First-principles data

crystal & system & method & remark & result \\
\hline
α-cristobalite SiO₂(101) with 4.9 single Si-OH groups per nm² & reaction O-InMe2* + H2O + H2O → O-InMe(OH)* + CH4 + H2O (co-reactant's ligand exchange; following O-H* + InMe3 → O-InMe2* + CH4; the grafted In is bonded to one O and one OH of the surface), in-plane supercell area 1.63 nm² & transition-state theory on ωB97M-V//r2SCAN+rVV10 with a CCSD(T) cluster correction & r2SCAN+rVV10 missed its lab check on barriers & common logarithm of the rate constant in s⁻¹ for the adsorbed reactant to cross the barrier at 100 °C -3.9; common logarithm of the rate constant in s⁻¹ for the adsorbed reactant to cross the barrier at 200 °C -0.3; common logarithm of the rate constant in s⁻¹ for the adsorbed reactant to cross the barrier at 300 °C 2.0; common logarithm of the rate constant in s⁻¹ for the adsorbed reactant to cross the barrier at 400 °C 3.6 \\
otherwise clean Si(001)-(2×1) with one Ge substituent in the nearest equivalent top site unbonded to the site & reaction SiH2* → SiH* + H* (decomposition of an adsorbed fragment; the group's H moves to a surface Si atom that is two bonds from its site) bridging the two atoms of one dimer (Si and Si), in-plane supercell area 2.36 nm² & transition-state theory on RPBE//r2SCAN+rVV10 & r2SCAN+rVV10 missed its lab check on barriers; the path was followed in a higher electronic state & lg(k/s⁻¹) at 400 °C 5.7; lg(k/s⁻¹) at 600 °C 7.4; lg(k/s⁻¹) at 800 °C 8.5; lg(k/s⁻¹) at 1000 °C 9.2 \\
fluorinated In₂O₃(111) surface of the bixbyite phase at a F coverage of 3.4 nm⁻² & ligand transfer F* + Al(CH3)3 → CH3* + AlF(CH3)2, which hands CH3 to a top In atom (originally bonded to 3 O and 3 F), 1.78 nm² slab cell & transition-state theory on RPBE//r2SCAN+rVV10 & r2SCAN+rVV10 missed its lab check on barriers; a higher saddle may lie on the way; the products lie above the transition state & lg(k/s⁻¹) at 150 °C, reactant already adsorbed 1.4; lg(k/s⁻¹) at 250 °C, reactant already adsorbed 3.3; lg(k/s⁻¹) at 350 °C, reactant already adsorbed 4.6 \\
monoclinic HfO₂(001) ALD starting surface with 7.6 bridging hydroxyls (OH) per nm² & reaction O-H* + TaCl5 → O-TaCl4* + HCl (first ligand exchange), in-plane supercell area 1.06 nm² & transition-state theory on r2SCAN+rVV10 & this method missed its lab check on barriers; a lower path may exist & common logarithm of the rate constant in s⁻¹ for the adsorbed reactant to cross the barrier at 100 °C 5.1; common logarithm of the rate constant in s⁻¹ for the adsorbed reactant to cross the barrier at 200 °C 6.7; common logarithm of the rate constant in s⁻¹ for the adsorbed reactant to cross the barrier at 300 °C 7.7; common logarithm of the rate constant in s⁻¹ for the adsorbed reactant to cross the barrier at 400 °C 8.5 \\
bare Pd(111) & etch step CCl4(g) → CCl3 (on 2 Pd) + Cl (on 3 Pd), where the CCl3 is held only through its Cl, with no bond from its C to the surface (CCl4 breaking its C-Cl bond), 1.05 nm² cell & transition-state theory on r2SCAN+rVV10 & not checked against measurements; a barrierless path may exist; r2SCAN+rVV10's magnetism here may be an artefact & lg(k/s⁻¹) at 25 °C, reactant already adsorbed 10.6; lg(k/s⁻¹) at 250 °C, reactant already adsorbed 11.5; lg(k/s⁻¹) at 600 °C, reactant already adsorbed 11.9 \\
Re(0001) bearing 3.8 terrace Cl per nm² & etch step *ReCl3 + *Cl → ReCl4(g) (the Re is an adatom, and takes Cl from the terrace), 1.05 nm² slab cell & transition-state theory on r2SCAN+rVV10 & not checked against measurements; a higher saddle may lie on the way; a structure isn't fully relaxed; the path was followed in a higher electronic state; the products lie above the transition state & log10[k(25 °C)/s⁻¹] for crossing the barrier 0.1; log10[k(250 °C)/s⁻¹] for crossing the barrier 5.6; log10[k(600 °C)/s⁻¹] for crossing the barrier 8.6 \\
clean Si(001)-2×1 & reaction C2H2(g) → C2H2* (addition to dangling bonds; one C atom bonds to each site) at the two atoms of one dimer (bare Si and bare Si), 2.36 nm² cell & transition-state theory on HSE06-D3(BJ)//r2SCAN+rVV10 & r2SCAN+rVV10 missed its lab check on barriers; a barrierless path may exist & common logarithm of the rate constant in s⁻¹ for the adsorbed reactant to cross the barrier at 400 °C 11.7; common logarithm of the rate constant in s⁻¹ for the adsorbed reactant to cross the barrier at 600 °C 11.8; common logarithm of the rate constant in s⁻¹ for the adsorbed reactant to cross the barrier at 800 °C 11.9; common logarithm of the rate constant in s⁻¹ for the adsorbed reactant to cross the barrier at 1000 °C 12.0 \\
β-Si3N4(0001) with 6.0 NH2 and 6.0 NH per nm² & reaction N-SiH2I* + NH2 → N-SiHI* + NH3 (hydrogen abstraction by a radical; following N-H* + SiH2I2 → N-SiH2I* + HI; the grafted Si is bonded to one NH of the surface), 1.50 nm² cell & transition-state theory on HSE06-D3(BJ)//r2SCAN+rVV10 with a ωB97M-V cluster correction & not checked against measurements & lg(k/s⁻¹) for passage over the barrier from the adsorbed state at 300 °C 9.9; lg(k/s⁻¹) for passage over the barrier from the adsorbed state at 400 °C 10.2 \\
AlN(101̄0) surface with every top-layer Al capped by one NH₂ and every top-layer N capped by one H & reaction N-H* + AlEt3 → N-AlEt2* + C2H6 (first ligand exchange), in-plane supercell area 0.93 nm² & transition-state theory on r2SCAN+rVV10 & this method missed its lab check on barriers & common logarithm of the rate constant in s⁻¹ for the adsorbed reactant to cross the barrier at 100 °C -1.2; common logarithm of the rate constant in s⁻¹ for the adsorbed reactant to cross the barrier at 200 °C 1.6; common logarithm of the rate constant in s⁻¹ for the adsorbed reactant to cross the barrier at 300 °C 3.4; common logarithm of the rate constant in s⁻¹ for the adsorbed reactant to cross the barrier at 400 °C 4.6 \\
fluorinated wurtzite ZnO (101̄0) surface with an F coverage of 11.9 nm⁻² & ligand transfer F* + AlCl(CH3)2 → CH3* + AlFCl(CH3), which hands CH3 to a top Zn atom (originally bonded to 4 F and 1 O), 1.34 nm² slab cell & transition-state theory on r2SCAN+rVV10 & this method missed its lab check on barriers; a higher saddle may lie on the way; a lower path may exist; the products lie above the transition state; the surface is metastable, as it has a lower form & lg(k/s⁻¹) at 150 °C, reactant already adsorbed -0.6; lg(k/s⁻¹) at 250 °C, reactant already adsorbed 1.9; lg(k/s⁻¹) at 350 °C, reactant already adsorbed 3.6 \\
(0001)-oriented α-Al₂O₃ with a hydroxylated surface, 15.3 bridge-bonded OH per nm² & reaction O-H* + SiH2Cl2 → O-SiH2Cl* + HCl (first ligand exchange), in-plane supercell area 1.37 nm² & transition-state theory on r2SCAN+rVV10 & this method missed its lab check on barriers; the products lie above the transition state & common logarithm of the rate constant in s⁻¹ for the adsorbed reactant to cross the barrier at 300 °C 10.4; common logarithm of the rate constant in s⁻¹ for the adsorbed reactant to cross the barrier at 400 °C 10.7 \\
Ru(0001)-(2×2)-O surface (0.25 ML, hcp sites) & reaction Ru(EtCp)2 → C14H17Ru* + H* (dissociative adsorption), in-plane supercell area 1.01 nm² & transition-state theory on r2SCAN+rVV10 & this method missed its lab check on barriers & common logarithm of the rate constant in s⁻¹ for the adsorbed reactant to cross the barrier at 100 °C 1.1; common logarithm of the rate constant in s⁻¹ for the adsorbed reactant to cross the barrier at 200 °C 3.5; common logarithm of the rate constant in s⁻¹ for the adsorbed reactant to cross the barrier at 300 °C 5.0; common logarithm of the rate constant in s⁻¹ for the adsorbed reactant to cross the barrier at 400 °C 6.1 \\
clean Si(001)-2×1 & reaction PH3(g) → PH2* + H* (dissociative adsorption; PH2 goes to the Si atom and H to the Sb atom) at the two atoms of one dimer (bare Si and bare Sb), 2.36 nm² cell & transition-state theory on HSE06-D3(BJ)//r2SCAN+rVV10 & r2SCAN+rVV10 missed its lab check on barriers; its electronic state is in doubt; the adsorbed state is at another site & common logarithm of the rate constant in s⁻¹ for the adsorbed reactant to cross the barrier at 400 °C 1.7; common logarithm of the rate constant in s⁻¹ for the adsorbed reactant to cross the barrier at 600 °C 4.2; common logarithm of the rate constant in s⁻¹ for the adsorbed reactant to cross the barrier at 800 °C 5.8; common logarithm of the rate constant in s⁻¹ for the adsorbed reactant to cross the barrier at 1000 °C 6.9 \\
otherwise H-passivated 4H-SiC(0001) surface with bilayer-high steps & reaction F* + H* → HF(g) (recombinative desorption) at an atom of a step's edge and a top atom bonded to it (C-F and Si-H), in-plane supercell area 2.62 nm² & transition-state theory on RPBE//r2SCAN+rVV10 & r2SCAN+rVV10 missed its lab check on barriers & lg(k/s⁻¹) at 1100 °C 3.3; lg(k/s⁻¹) at 1350 °C 5.0; lg(k/s⁻¹) at 1600 °C 6.2 \\
pristine TiN(100) surface & reaction BH3 → BH2* + H* (dissociative adsorption), in-plane supercell area 1.16 nm² & transition-state theory on RPBE//r2SCAN+rVV10 & r2SCAN+rVV10 missed its lab check on barriers; its electronic state is in doubt & common logarithm of the rate constant in s⁻¹ for the adsorbed reactant to cross the barrier at 100 °C -6.2; common logarithm of the rate constant in s⁻¹ for the adsorbed reactant to cross the barrier at 200 °C -1.9; common logarithm of the rate constant in s⁻¹ for the adsorbed reactant to cross the barrier at 300 °C 0.9; common logarithm of the rate constant in s⁻¹ for the adsorbed reactant to cross the barrier at 400 °C 2.9 \\
clean InN(0001)-(2×2) with In adatoms & reaction SiH4(g) → SiH3* + H* (dissociative adsorption; SiH3 goes to the In adatom and H to the In rest atom) at an adatom and the nearest rest atom (bare In and bare In), in-plane supercell area 1.30 nm² & transition-state theory on rev-vdW-DF2//r2SCAN+rVV10 & r2SCAN+rVV10 missed its lab check on barriers; other bonds change too & common logarithm of the rate constant in s⁻¹ for the adsorbed reactant to cross the barrier at 400 °C 9.2; common logarithm of the rate constant in s⁻¹ for the adsorbed reactant to cross the barrier at 550 °C 9.5; common logarithm of the rate constant in s⁻¹ for the adsorbed reactant to cross the barrier at 700 °C 9.7 \\
clean Si(001)-2×1, with its top layer of As & reaction N (adatom) + As (top layer) → N (top layer) + As (adatom) (an adatom's exchange into the top layer), 2.36 nm² cell & transition-state theory on rev-vdW-DF2//r2SCAN+rVV10 & not checked against measurements & common logarithm of the rate constant in s⁻¹ for going from an intermediate over the barrier at 400 °C 8.5; common logarithm of the rate constant in s⁻¹ for going from an intermediate over the barrier at 600 °C 9.4; common logarithm of the rate constant in s⁻¹ for going from an intermediate over the barrier at 800 °C 10.1; common logarithm of the rate constant in s⁻¹ for going from an intermediate over the barrier at 1000 °C 10.5 \\
H-terminated Ge(110) except at the reaction site & reaction SiH2Cl* → SiH* + HCl(g) (elimination from an adsorbed fragment; the group's Cl leaves with one of its own H atoms) at two bonded surface atoms (Ge-SiH2Cl and Ge-H), in-plane supercell area 1.36 nm² & transition-state theory on ωB97M-V//r2SCAN+rVV10 with a CCSD(T) cluster correction & not checked against measurements; the products lie above the transition state & lg(k/s⁻¹) at 300 °C -13.9; lg(k/s⁻¹) at 400 °C -9.9; lg(k/s⁻¹) at 500 °C -6.9 \\